Computed values

underdense amorphous InGaZnO4 of density 5.53 g/cm³, O atom (bonded to 1 In and 2 Ga; 2.70 Å from the defect) at interstitial H (charge -1; as a hydroxyl; nearest metals Ga at 2.4 Å, In at 2.6 Å, In at 2.8 Å, Ga at 2.8 Å and In at 2.8 Å) by LAK on r2SCAN geometries (remark: such values missed their lab check; a learned potential made the glass; the structure isn't a minimum in HSE06; metals trap two of the electrons, and in HSE06 such forms are almost never as stable as charge +1; includes a lasting rearrangement of the glass) → ¹⁷O QCC (C_Q) 5.33 MHz